Simulation summary

K2GeH6 (P-3m1, trigonal) by PET-OMat-S+D3(BJ) (machine-learned potential) → Hill shear modulus 15.79 GPa, Young's modulus (Voigt–Reuss–Hill average) 38.05 GPa, C11 49.57 GPa, C12 10.69 GPa, C13 9.36 GPa, C33 37.49 GPa
LiK2AlCl6 (Fm-3m, cubic) by GGA-PBEsol → Hill shear modulus 15.69 GPa, Young's modulus (Voigt–Reuss–Hill average) 39.57 GPa, C11 45.26 GPa, C12 18.84 GPa, C44 17.59 GPa
Mg2RhAlIn2 (C2/m, monoclinic) by PET-MAD-S 1.6 (machine-learned potential) → Hill shear modulus 41.46 GPa, Young's modulus (Voigt–Reuss–Hill average) 106.8 GPa, maximum phonon frequency at Γ (simulation cell) 358.9 cm-1, Hill-averaged Poisson ratio 0.288, vL (polycrystal) 4.891 km s⁻¹, shear sound speed (polycrystalline) 2.670 km s⁻¹
AgIrCuAl3 (P2/m) by SevenNet-0 (machine-learned potential) → Hill shear modulus 24.32 GPa, Young's modulus (Voigt–Reuss–Hill average) 67.59 GPa, Hill-averaged Poisson ratio 0.390, vL (polycrystal) 4.367 km s⁻¹, shear sound speed (polycrystalline) 1.856 km s⁻¹, Debye temperature from elastic constants 240.9 K